Calculated properties

CaPdNi3B (calcium palladium nickel boride) [P6/mmm], neutral Vac_Pd, supercell size: 36 atoms by HISS => density of states within about 0.4 eV of the Fermi level 0.257 states/eV per atom
PtAgF6 [P-31c], neutral Pt vacancy, 48-atom cell by OFR2 => density of states within about 0.4 eV of the Fermi level 0.496 states/eV per atom